Computed values

Q: What does DFT-HSE06 give for Li incorporated on the Au sublattice (10-fold site) in rhombohedral Au₂CuSn (R3m, rhombohedral) (1/16 substitution)?
A: The density of states within about 0.4 eV of the Fermi level is 0.247 states/eV per atom.

Q: What does HLE16 give for orthorhombic Ga₂AlPAs₂ (010) (Imm2, orthorhombic) (d_slab = 17.8 Å)?
A: The electron affinity is 4.56 eV.

Q: What does DFT-r2SCAN give for monoclinic Sc₂Pd₃PtZn₃ (Cm, monoclinic)?
A: The mean distance from Pt to its 12 nearest neighbours is 2.820 Å and the mean distance from Pd to its 12 nearest neighbours is 2.810 Å.

Task: estimate the MACE-MPA-0 (machine-learned potential) result for tetragonal Zr₂TiNi (110) (P4mm, tetragonal) (d_slab = 4.4 Å).
Answer: surface energy 1.40 J/m²

Task: estimate the DFT-HSE06 result for monoclinic RhCoRu₂Ni₂ (Cm, monoclinic) (remark: doubtful: it includes the strain energy of another functional's geometry).
Answer: energy of mixing from RhCo3Ni2 and RhRu3Ni2 in the Amm2 structure -73.47 meV/atom

Task: estimate the DFT-PBEsol result for monoclinic BeZnTeS (Cm, monoclinic).
Answer: density 4.724 g/cm³, mean distance to the nearest neighbour 2.264 Å, lattice constant a 12.83 Å, lattice constant b 3.881 Å, lattice constant c 6.714 Å and β of the conventional cell 100.2 °

Q: What does r2SCAN+rVV10 give for Ta incorporated on the Sc sublattice (site 1 of 2) in monoclinic Sc₆SnSe₅ (C2/m, monoclinic) (1/24 substitution) (remark: doubtful: it includes the strain energy of another functional's geometry)?
A: The substitution energy is 3.83 eV.

Task: estimate the DFT-HSE06 result for Cd incorporated on the Ag sublattice in monoclinic AgCuAu₂Sn₂ (C2/m, monoclinic) (1/6 substitution).
Answer: substitution energy 0.05 eV

Q: What does DFT-PBEsol give for cubic GdCu₄In (F-43m, cubic)?
A: The calculated gap between filled and empty levels is 0.000 eV.

Task: estimate the DFT-HSE06 result for Sn incorporated on the Tl sublattice in tetragonal KTlTe₂ (I4/mcm, tetragonal) (1/8 substitution) (remark: doubtful).
Answer: substitution energy -0.06 eV

Task: estimate the DFT-PBEsol result for cubic IrNiSi (110) (F-43m, cubic) (d_slab = 15.4 Å).
Answer: density of states within about 0.2 eV of the Fermi level 0.543 states/eV per atom

Q: What does r2SCAN+rVV10 give for tetragonal Hf₇NbRh₂Zn₂ (I4/mmm, tetragonal) (dopants far apart)?
A: The density of states within about 0.4 eV of the Fermi level is 0.596 states/eV per atom.